surface reaction NbF5* + Si* ⟶ NbF4* + SiF* over Si-terminated NbSi2(10-12) with 13.7 nm⁻² of preadsorbed Si, simulation cell of 1.53 nm² in the surface plane; rev-vdW-DF2 (remark: the layer has a lower arrangement that the search missed; the surface itself rearranges); Nb-F bond length in the transition state (breaking bond): 2.02 Å; d(F–Si) at the transition state for the incipient bond: 2.19 Å; ν‡ (magnitude of the imaginary frequency, fixed slab): 97 cm^-1; net Bader charge of the adsorbate at the transition state: 0.01 e; ΔE_ZPE‡ for the forward reaction: -0.03 eV